Q: What does r2SCAN+rVV10 give for a shorted capacitor of wurtzite Al0.67Sc0.33N (0001) on Pt(111) and under Ti-ended TiN(111) (8 cation planes thick, ordered alloy with zigzag chains of the rarer cation, fcc Pt and rock-salt TiN strained to fit the film, abrupt single-domain model, polarized toward the top interface, at the interface that the polarization points toward) (remark: not checked against measurements; the top electrode is strained by up to 5.6%)?
A: The areal density of contacts from the film's Sc to the electrode's Ti is 25.3 per nm², the shortest length of contacts from the film's Sc to the electrode's Ti is 2.79 Å, the mean length of contacts from the film's Sc to the electrode's Ti is 3.69 Å, the areal density of contacts from the film's Al to the electrode's Ti is 21.7 per nm², the shortest length of contacts from the film's Al to the electrode's Ti is 2.99 Å and the mean length of contacts from the film's Al to the electrode's Ti is 3.01 Å.